Simulation summary

Within r2SCAN, the (001) surface plane of BiMgO$_3$ (P2$_1$/c, monoclinic) (top layer O, then O and 2 Bi, from the bulk band edges) is found to have an electron affinity of 3.17 eV.